Simulation summary

HSE06 hybrid DFT gives BiZn24V15O64 (Cm) a calculated energy gap of 2.9 eV.